DFT results

- Ti3Ta5C4 [P21]: DFT-r2SCAN magnetization M 0.00 μB per atom
- P4_2/mnm ZnF2(100)/I-42d CuBSe2(101) interface, coincidence cell 2: r2SCAN+rVV10 work of separation (WoS) 0.624 J m-2, minimum atom–atom distance between film and substrate 2.05 Å, interfacial dipole 1.03 eV
- BiTeI/GaSe heterobilayer: HSE06 with r2SCAN's spin-orbit shift theoretical Eg(GaSe) 2.98 eV, theoretical Eg(BiTeI) 1.17 eV
- Pm-3m KMgF3(100)/Pbam PbZrO3(100) interface: r2SCAN+rVV10 work of separation (WoS) 0.729 J m-2, minimum atom–atom distance between film and substrate 2.00 Å, interfacial dipole 0.0519 eV
- Fm-3m Ag(100)/Fm-3m Al(100) interface, coincidence cell 3: r2SCAN+rVV10 work of separation (WoS) 2.61 J m-2, minimum atom–atom distance between film and substrate 2.81 Å, contact potential across the interface -0.108 eV
- hexagonal Hf5Zr3Ti [P6_3/mcm]: DFT-r2SCAN (remark: with spin-orbit coupling) signed distance to the hull of all other phases (positive above) 61 meV atom⁻¹
- Nb6CN2 [P312]: r2SCAN+rVV10 energy released on reaction with solid magnesium 0.00 eV per Mg atom, relative mass increase Δm/m0 for the first Mg uptake step 0.0 %
- Fm-3m KF(100) on Pm-3m CsPbF3(100): r2SCAN+rVV10 with HSE06 band edges VBO (KF − CsPbF3) -4.04 eV, CBO (KF − CsPbF3) 1.60 eV
- Ir(001)/KTaO3(110): r2SCAN+rVV10 with HSE06 band edges Ec − EF at the interface 0.187 eV
- NaTa2C2F [P4/nmm]: DFT-r2SCAN theoretical band gap Eg 0.00 eV
- F-43m CdS(110)/P-3m1 BaMg2Sb2(0001) heterojunction: r2SCAN+rVV10 with HSE06 band edges VBO (CdS − BaMg2Sb2) -1.18 eV, CBO (CdS − BaMg2Sb2) -0.240 eV
- P-3m1 Mg3Sb2(01-11) on Pnma SnSe(100), fit 2: r2SCAN+rVV10 work of separation (WoS) 0.221 J m-2, minimum atom–atom distance between film and substrate 3.17 Å, interfacial dipole -0.147 eV